non-crystalline HfOF₂, reaction HfCl2* + F* + SiCl4(g) → HfCl3* + SiFCl3(g) at a top Hf atom (originally bonded to 6 F), 1.39 nm² cell; r2SCAN+rVV10 (remark: not checked against measurements; one site of one small amorphous model); reaction energy for uptake of the ligand: -0.23 eV
bare amorphous InGaZnO4, surface O atom (bonded to 3 Zn, and to Si of the adsorbate; 1.6 Å below the adsorbate-free surface's top heavy atom) beside intact adsorbed SiCl4, coverage 0.86 per nm²; r2SCAN on r2SCAN+rVV10 geometries (remark: one small patch, and a learned potential made the glass; at best metastable, as a reacted form is lower); ground-state Bader charge of O: -1.42 e; Bader charge of O with the core hole (hole charge included): -0.90 e
O-deficient site (V_O) with added H close to the a-SiO₂/a-InGaZnO₄ interface, 0.3 Å into the amorphous SiO2 from interface 1; HSE06 (remark: one site in one model; a nearby site is lower; a lower state of another sort isn't counted; the passivant doesn't stay bonded at the defect; its depth differs with its charge; not checked against measurements); energy of reaction for passivation, atoms referenced to H₂ molecules, Fermi energy at midgap of a-InGaZnO₄ (negative = exothermic): -1.48 eV
amorphous In-Ga-O with In:Ga = 3:1, O atom (bonded to 3 In and 1 Ga at 1.82 to 2.34 Å), defect-free, quenched sample 3; LAK on r2SCAN geometries (remark: such values missed their lab check; a learned potential made the glass); ¹⁷O quadrupolar coupling constant C_Q: -1.68 MHz
amorphous In-Zn-O with In:Zn = 1:2, Zn atom (neighbours O at 1.96, 1.97, 2.10 and 2.11 Å; H at 1.74 Å; nearest metal Zn at 2.93 Å; 1.74 Å from the defect) at interstitial H (charge 0; as H on metal; nearest metals Zn at 1.7 Å, Zn at 1.8 Å, In at 2.3 Å, In at 2.7 Å and Zn at 3.5 Å); LAK on r2SCAN geometries (remark: a learned potential made the glass; this form is never the stable one in HSE06); s-projected atomic spin population (PAW sphere): 0.001 electrons; spin-up minus spin-down p occupancy of the atom's PAW sphere: 0.006 electrons; net spin of d character in the atom's projector augmented-wave sphere: 0.056 electrons
gas-phase dissociation YCl2(OMe)⁻ → YCl2 + OCH3⁻; ωB97M-V//ωB97X-D3(BJ) (remark: not checked against measurements); E_diss at 0 K: 4.58 eV
Si(001)-2×1 with adsorbed H on all spectator sites, band of the scissor of SiH2 bonded to Cl and Si (one mode per cell) at the reacting site after the step SiH2Cl2(g) → SiH2Cl* + Cl* (at the two atoms of one dimer (bare Si and bare Si)), 2.4 nm² cell; PBEsol (remark: not checked against measurements; the product may have lower forms); per-cell infrared absorption intensity for light polarized normal to the surface: 7.8 km/mol
Mo self-diffusion along the coincidence interface of Mo(110) with Ti(0001), matched at 15:14 surface cells, rotated by 0.4°, Ti strained by 1.4% and -0.6%; r2SCAN (remark: this method missed its lab check; an idealized interface; metastable, as the host can rebuild around the defect); Mo monovacancy formation energy: 2.75 eV